Simulation summary

Crystal & System & Theory & Remark & Result \\
\hline
dissociation of adsorbed H2O into adsorbed OH and H on Ir(211) with 1.6 preadsorbed Cp ligands per nm² & supercell area of 1.82 nm² & optB88-vdW//rev-vdW-DF2 & not checked against measurements & reaction energy at infinite separation of the adsorbed species -0.68 eV \\
elementary step Ta(N(CH3)2)4(NH2)* → Ta(N(CH3)2)3(NH2)* + N(CH3)2* on the N-terminated ε-TaN(10-11) surface & - & rev-vdW-DF2 & this method puts whole depositions too far uphill & reaction energy at infinite separation of the adsorbed species -2.33 eV \\
reaction H2* → 2 H* on Al-terminated Al3Ta(110) precovered with 3.6 N(CH3)2 per nm² & supercell area of 1.4 nm² & rev-vdW-DF2 & not checked against measurements & reaction energy at infinite separation of the adsorbed species -0.57 eV \\
formation of AlH* and N(CH3)2* from AlH(N(CH3)2)* on the NiAl(100) surface terminated by Al atoms & - & r2SCAN+rVV10//rev-vdW-DF2 & this method puts whole depositions too far uphill & reaction energy at infinite separation of the adsorbed species -0.20 eV \\
reaction HCOOH* → HCO* + OH* on Rh(111) precovered with 1.9 (MeCp) per nm² & supercell area of 1.57 nm² & rev-vdW-DF2 & not checked against measurements & reaction energy at infinite separation of the adsorbed species -0.20 eV \\
the reaction Pt(CH3)2(cod)* + H* → Pt(CH3)(cod)* + CH4* on Pt(111) & cod: 1,5-cyclooctadiene & rev-vdW-DF2 & this method puts whole depositions too far uphill & reaction energy at infinite separation of the adsorbed species -0.48 eV \\
surface site with coordination number 5 on α-AlF3(01-12) & ligand transfer F* + HCl → Cl* + HF, which hands Cl to a top Al atom (originally bonded to 5 F), 1.92 nm² supercell & rev-vdW-DF2//r2SCAN+rVV10 & not checked against measurements; the ligand ends on another atom & energy change from the most tightly bound state found to the separated products 1.43 eV \\
elementary step AlH2* → AlH* + H* on the Al/Cu-terminated η2-CuAl(001) surface, with cell axes ordered b < c < a & - & r2SCAN+rVV10//rev-vdW-DF2 & this method puts whole depositions too far uphill & reaction energy at infinite separation of the adsorbed species 0.21 eV \\
SiClOCH(CH3)2(a) → CH3CH(CH3)O(a) + SiCl(a), Ti5Si3(0001), Si/Ti termination & - & r2SCAN+rVV10//rev-vdW-DF2 & not checked against measurements; run without spin, with rev-vdW-DF2's change with spin added; the program warned about an electronic state & reaction energy at infinite separation of the adsorbed species -0.65 eV \\
glassy ZrO2 & reaction Zr-O + H2S → Zr-SH + H-O of one molecule with one Zr-O bond, search over bonds of this kind, lowest result & rev-vdW-DF2 on r2SCAN+rVV10 geometries & the same calculation in r2SCAN+rVV10 missed its lab check on reaction energies; a learned potential made the glass; the search is unsure in glasses with a metal & E(product) − E(empty glass) − E(free molecule) 0.37 eV \\
amorphous GeSe2 & reaction Se-Se + HCl → Se-Cl + H-Se of one molecule with one Se-Se bond, mean over 3 typical bonds & r2SCAN on r2SCAN+rVV10 geometries & the same calculation in r2SCAN+rVV10 missed its lab check on reaction energies; a learned potential made the glass; many such bonds gave no path; at some sites the attacked bond doesn't fully break & E(product) − E(empty glass) − E(free molecule) 0.82 eV \\
amorphous silicon oxycarbide with 9% C and no H (modelled as Si42C10O64) & reaction Si-O + CH3OH → Si-OCH3 + H-O of one molecule with one Si-O bond, mean over 3 typical bonds & PBE0-D3(BJ) on r2SCAN+rVV10 geometries & the same calculation in r2SCAN+rVV10 missed its lab check on reaction energies; the glass is a bond-switching model & E(product) − E(empty glass) − E(free molecule) 0.59 eV \\
NH2* + O* → NH* + OH* step on Al-terminated ZrAl3(110) with the D0₂₃ structure & - & r2SCAN+rVV10//rev-vdW-DF2 & not checked against measurements & reaction energy at infinite separation of the adsorbed species 0.67 eV \\
the reaction Al(CH3CH(CH2)CH3)(iPr-amd)* → Al(iPr-amd)* + CH3CH(CH2)CH3* on Al/Cu-terminated θ-CuAl2(101) & iPr-amd: N,N'-diisopropylacetamidinate & RPBE//rev-vdW-DF2 & this method puts whole depositions too far uphill & reaction energy at infinite separation of the adsorbed species -0.31 eV \\
methylated silica glass (SiCOH) with three Si atoms per methyl group (simulation cell Si30C10O55H30) & reaction Si-CH3 + HBr → Si-Br + CH4 of one molecule with one Si-CH3 bond, one site picked for a low-lying TS, d(Si–C) = 1.83 Å, attacked Si bound to 3 O + 1 C, leaving C to 3 H + 1 Si, ∠Si–C–X = 110°, 110°, 112° & r2SCAN+rVV10 & this method missed its lab check on reaction energies; the glass is a bond-switching model & ΔE_rxn (vs. free molecule + empty glass, by-product removed to the gas phase, negative = favourable) -0.92 eV \\
decomposition of MoO2Br* into MoOBr* and O* over the Mo/Si-terminated (110) facet of MoSi2 in its tetragonal phase & - & r2SCAN+rVV10//rev-vdW-DF2 & this method puts whole depositions too far uphill & reaction energy at infinite separation of the adsorbed species -0.40 eV \\
reaction Ni(EtCp)2* + H* → Ni(EtCp)* + EtCpH* on Ni(111) & EtCpH: 1-ethylcyclopentadiene & optB88-vdW//rev-vdW-DF2 & this method puts whole depositions too far uphill & reaction energy at infinite separation of the adsorbed species -1.18 eV \\
the reaction SiCl2F2* → SiClF2* + Cl* on Si-terminated ZrSi2(021) (axes c < a < b) & - & rev-vdW-DF2 & not checked against measurements & reaction energy at infinite separation of the adsorbed species -1.53 eV \\
reaction MoCl4* + SiH3* → MoCl3* + SiH3Cl* on the Si-terminated Mo5Si3(110) surface & - & RPBE//rev-vdW-DF2 & this method puts whole depositions too far uphill; a bond is so stretched that an adsorbate may be little more than its pieces & reaction energy at infinite separation of the adsorbed species -0.62 eV \\
H2O(ads) → OH(ads) + H(ads) on Mo(110) at a PhEt precoverage of 1.7 nm⁻² & 1.75 nm² cell, PhEt: ethylbenzene & optB88-vdW//rev-vdW-DF2 & not checked against measurements; the search may have missed a lower arrangement of the layer & reaction energy at infinite separation of the adsorbed species -1.39 eV \\
CH2-bridged OSG (SiCOH) with CH2 at 25% of the bridging sites (modeled as Si32C16O48H32) & reaction Si-C + CH3OH → Si-OCH3 + H-C of one molecule with one Si-C bond, at one 1.84 Å Si–C linkage selected for a low-energy final state, target Si bonded to 3 O and 1 C, leaving C to 2 H and 2 Si, with Si–C–X angles of 106°, 111° and 117° & PBE0-D3(BJ) on r2SCAN+rVV10 geometries & the same calculation in r2SCAN+rVV10 missed its lab check on reaction energies; the glass is a bond-switching model & E(product) − E(empty glass) − E(free molecule) -1.28 eV \\
amorphous SiO2 with 4.1 OH per nm² & reaction O-H* + O-Al(NMe2)2* → (O)2Al(NMe2)* + HNMe2 (later ligand exchange; following O-H* + Al(NMe2)3 → O-Al(NMe2)2* + HNMe2; the grafted Al is bonded to one O and one OH of the surface), 1.45 nm² cell & HSE06-D3(BJ)//r2SCAN+rVV10 & not checked against measurements; may be largely strain; one patch of a glass that a learned potential made & reaction energy to the separated products 1.42 eV; E_adsorbed products − E_reactants, before desorption -0.44 eV; desorption energy of the gas-phase product 1.86 eV \\
N2O* dissociating to N2* + O* on Ru(0001) at 3.1 Me-amd/nm² & 1.59 nm² cell, Me-amd: N,N'-dimethylacetamidinate & optB88-vdW//rev-vdW-DF2 & not checked against measurements & reaction energy at infinite separation of the adsorbed species -2.97 eV \\
pristine β-Ga2O3(010) & etch step *GaF + HF(g) → *GaF-F + H (on 1 O), where F is shared with Ga (HF splitting its H-F bond; once the site has reacted with 1 HF), cell area 1.37 nm² & r2SCAN+rVV10 & not checked against measurements; a surface atom is also pulled from its site; the surface is metastable, as it has a lower form & reaction energy from separated reactants to product -1.18 eV \\
reaction CuCl* + Si(CH3)3* → Cu* + SiCl(CH3)3* on Cu(111) & - & rev-vdW-DF2 & this method puts whole depositions too far uphill & reaction energy at infinite separation of the adsorbed species 0.19 eV \\
SiCl2I2* → SiClI2* + Cl* on Si-terminated HfSi(210) (b < c < a) & - & r2SCAN+rVV10//rev-vdW-DF2 & not checked against measurements; a pose with a barely broken bond is lower & reaction energy at infinite separation of the adsorbed species -1.23 eV \\
SiH4* → SiH3* + H* on NiSi2(111), Si-terminated, 1.7 PF3 nm⁻² precoverage & supercell area of 1.15 nm² & RPBE//rev-vdW-DF2 & not checked against measurements; an adsorbed state may be short-lived & reaction energy at infinite separation of the adsorbed species -0.71 eV \\
surface step Rh(C2H4)2(ads) → Rh(C2H4)(ads) + C2H4(ads) on Al/Rh-terminated RhAl(110) with a preadsorbed AlCl coverage of 5.9 nm⁻² & supercell area of 1.01 nm² & optB88-vdW//rev-vdW-DF2 & this method puts whole depositions too far uphill; an adsorbed state may be short-lived & reaction energy at infinite separation of the adsorbed species -0.66 eV \\
β-phase Si3N4(0001) at coverages of 6.0 NH2 nm⁻² and 6.0 NH nm⁻² & reaction N-H* + Al2Me6 → N-Al2Me5* + CH4 (first ligand exchange), cell area 1.50 nm² & r2SCAN+rVV10 & not checked against measurements & energy of reaction ΔEr (reactants and products both separated) -0.67 eV; E_rxn at the preferred site among those considered (non-interacting reactants to non-interacting products) -2.06 eV; energy of the adsorbed products relative to the separated reactants, prior to desorption -0.87 eV; desorption energy of the gas-phase product 0.20 eV \\
H-terminated Si0.5Ge0.5(100)-(2×1) with one H per dimer atom & etch step (*Si)Si(OH)3 + H2O(g) → *SiH + Si(OH)4(g) (H2O breaking the last Si-Si back bond; once the site has reacted with 2 H2O), Si site with initial bond lengths Si–O 1.63, 1.64, 1.64 Å and Si–Si 2.35 Å, 2.35 Å bond cleaved, 1.22 nm² cell & HSE06-D3(BJ)//r2SCAN+rVV10 with a CCSD(T) cluster correction & not checked against measurements; may include the relief of strain in an etched pit; one random arrangement of the alloy & energy of reaction for infinitely separated reactants and products -1.04 eV; ΔE (separated reactants → adsorbed products) -1.54 eV; desorption energy of the gas-phase product 0.50 eV \\
reaction Ti(CH3NCH2)(N(CH3)2)3* → Ti(N(CH3)2)3* + CH3NCH2* on Si/Ti-terminated C54-TiSi2(131) (axes a < b < c) & - & r2SCAN+rVV10//rev-vdW-DF2 & this method puts whole depositions too far uphill & reaction energy at infinite separation of the adsorbed species -1.33 eV \\
reaction Co(tmeda)Cl2* → Co(CH3N(CH2)CH2CH2N(CH3)CH3)Cl2* + H* on Si-terminated CoSi2(111) & tmeda: tetramethylethylenediamine & rev-vdW-DF2 & this method puts whole depositions too far uphill & reaction energy at infinite separation of the adsorbed species 0.00 eV \\